Simulation summary

Q: What does r²SCAN give for Sc₅Sn₂Ge₂ in No. 64?
A: The Sc 3d partial density of states at the Fermi level per eV per Sc atom is 0.40, the Sn 5s partial density of states at the Fermi level per eV per Sn atom is 0.009, the Sn 5p partial density of states at the Fermi level per eV per Sn atom is 0.34, the Ge 4s partial density of states at the Fermi level per eV per Ge atom is 0.008 and the Ge 4p partial density of states at the Fermi level per eV per Ge atom is 0.12.

Q: What does r²SCAN give for RhAuBi₂ in No. 164?
A: The Rh 4d partial density of states at the Fermi level per eV per Rh atom is 0.70, the Au 5d partial density of states at the Fermi level per eV per Au atom is 0.18, the Bi 6s partial density of states at the Fermi level per eV per Bi atom is 0.054 and the Bi 6p partial density of states at the Fermi level per eV per Bi atom is 0.56.

Task: estimate the r²SCAN+rVV10 result for HgSn₂Bi₂ in No. 12.
Answer: Hg 5d partial density of states at the Fermi level per eV per Hg atom 0.026, Sn 5s partial density of states at the Fermi level per eV per Sn atom 0.091, Sn 5p partial density of states at the Fermi level per eV per Sn atom 0.38, Bi 6s partial density of states at the Fermi level per eV per Bi atom 0.036 and Bi 6p partial density of states at the Fermi level per eV per Bi atom 0.57

Q: What does r²SCAN give for Ti₄ZnGe₇ in No. 119?
A: The Ti 3d partial density of states at the Fermi level per eV per Ti atom is 0.83, the Zn 3d partial density of states at the Fermi level per eV per Zn atom is 0.018, the Ge 4s partial density of states at the Fermi level per eV per Ge atom is 0.010 and the Ge 4p partial density of states at the Fermi level per eV per Ge atom is 0.11.